With PBEsol on rescaled r2SCAN geometries, we obtain for B bound to the O vacancy in IrO2 (space group #136) (remark: not checked against measurements) a log10 of the vacancy concentration per host atom required to trap 50% of the B at 100 °C of -13.6, a log10 of the vacancy concentration per host atom required to trap 50% of the B at 400 °C of -7.8 and a log10 of the vacancy concentration per host atom required to trap 50% of the B at 800 °C of -5.1.